Formula, Space group, Functional, Remark, Result
Ru2AgCu3, "Amm2, No. 38", PBEsol, -, bulk modulus B0 199 GPa
LaW2SiGeC, "P4mm, No. 99", HSE06, without LO-TO splitting, top zone-centre optical mode 584 cm-1